Task: estimate the r²SCAN result for Li₃SbS₃ (lithium thioantimonite) in Pna2₁.
Answer: V_zz at the Sb nucleus -25.6 ×10²¹ V/m², asymmetry parameter η of the Sb EFG tensor 0.11, absolute value of eQV_zz/h at the antimony nucleus 336 MHz and Sb NQR frequency ν_NQR (highest line) 101 MHz

Q: What does r²SCAN give for AmK₃O₄ in P2/c?
A: The mean atoms-in-molecules (AIM) charge on K is 0.82 e, the mean atoms-in-molecules (AIM) charge on Am is 2.35 e and the mean atoms-in-molecules (AIM) charge on O is -1.21 e.

Task: estimate the r2SCAN+U result for Na3Fe2PdO6 in C2/m.
Answer: V_zz at the Fe nucleus 3.71 ×10²¹ V/m² and asymmetry parameter η of the Fe EFG tensor 0.59

Task: estimate the r2SCAN+rVV10 shifted to the HSE06 gap result for C₁₆H₁₁Cl₂CuN₃O₂ in P1̄.
Answer: n at 589 nm along the indicatrix axis 33° from the crystallographic c axis 1.59, refractive index at 589 nm in a direction 15° from the a axis 1.99 and index of refraction at 38° to the b-axis for a wavelength of 589 nm 2.00

Task: estimate the HSE result for Rb2MgZr2Se6 in C2/m.
Answer: calculated minimum direct band gap 2.39 eV, calculated electronic band gap E_g with SOC included 1.73 eV and calculated minimum direct band gap with spin-orbit coupling 2.25 eV

Task: estimate the r2SCAN+U+rVV10 result for VSnCsBr₆ in P312.
Answer: V_zz at the V nucleus 0.143 ×10²¹ V/m², asymmetry parameter η of the V EFG tensor 0.00, absolute value of eQV_zz/h at the vanadium nucleus 0.179 MHz, V NQR frequency ν_NQR (highest line) 0.038 MHz, V_zz at the Br nucleus -21.1 ×10²¹ V/m² and asymmetry parameter η of the Br EFG tensor 0.75

Q: What does r²SCAN give for KInB₂F₈ in P3̄?
A: The K 3p electron count per atom (filled states) is 6.0, the VBM-referenced center of mass of the occupied K 3p partial DOS is -11.31 eV, the In 5s electron count per atom (filled states) is 1.9, the VBM-referenced center of mass of the occupied In 5s partial DOS is -0.50 eV, the In 5p electron count per atom (filled states) is 0.3 and the VBM-referenced center of mass of the occupied In 5p partial DOS is -4.13 eV.

Task: estimate the r²SCAN result for ZnMn₄Mo in F4̄3m.
Answer: Mo 4d electron count per atom (filled states) 5.6, mean energy of the filled molybdenum 4d states measured from the Fermi level -2.49 eV, Mn 3d electron count per atom (filled states) 5.9, mean energy of the filled manganese 3d states measured from the Fermi level -2.47 eV, Zn 3d electron count per atom (filled states) 9.9 and mean energy of the filled zinc 3d states measured from the Fermi level -7.35 eV

Task: estimate the r2SCAN shifted to the HSE06 gap result for Ga₂SbP in I4̄2d.
Answer: calculated onset energy in excess of the band gap E_g 0.14 eV, photon energy at which the direct absorption coefficient reaches 10 μm⁻¹ 2.54 eV, absorption coefficient at 589 nm from direct transitions 3.1 per μm and limiting efficiency of a 0.5-micrometre-thick solar cell based on the direct absorption spectrum 25.4 %

Task: estimate the r2SCAN+SOC result for C₁₁H₁₂ClNO₃ in P1̄.
Answer: VB spin splitting 0.00 meV, coefficient α of the SOC-induced valence-band spin splitting 0.00 eV Å, spin-orbit-induced spin splitting in the conduction band 0.00 meV and spin-splitting parameter α of the conduction band 0.00 eV Å

Q: What does r2SCAN+rVV10 give for C₁₆H₂₂Cl₆F₂N₂Sn in P1̄?
A: The E_hull is 136 meV per atom, the E_coh is 4.42 eV atom⁻¹, the crystal density is 1.84 g/cm³ and the formation energy with SOC is -0.391 eV atom⁻¹.

Q: What does r2SCAN+rVV10 give for Na₄Cd₃(CO₃)₄(OH)₂ in P2₁/c?
A: The conduction-band density-of-states effective mass is 0.67 m₀, the CB effective density of states at room temperature is 1.4e+19 per cm³, the CB1–CB2 separation is 0.27 eV, the effective hole mass is 3.9 m₀, the hole DOS effective mass is 3.4 m₀ and the 300 K effective density of valence-band states N_V is 1.6e+20 per cm³.

Q: What does r2SCAN+rVV10 give for K2BaInAs2 in Pmc21?
A: The interband ε_2 at 3 eV is 9.2 and the interband ε_2 at 5 eV is 5.9.

Task: estimate the r²SCAN result for Sn₄RhNiCa₂ in Amm2.
Answer: DOS at the Fermi level 0.38 per eV per atom

Task: estimate the r2SCAN shifted to the HSE06 gap result for AgGe₂BO₆ in C2/c.
Answer: RI (long-wavelength limit) 1.74, clamped-ion dielectric permittivity ε(∞) 3.02, refractive index at a wavelength of 589 nm 1.76, birefringence in the long-wavelength limit 0.034, double refraction for 589 nm light 0.034 and V_d 45

Q: What does r²SCAN give for the 119Sn Mössbauer resonance in Sn₃Pd₄Ca₂Sb in P4̄m2?
A: The site-averaged isomer shift δ_IS (CaSnO₃ or SnO₂ reference) is 1.86 mm/s.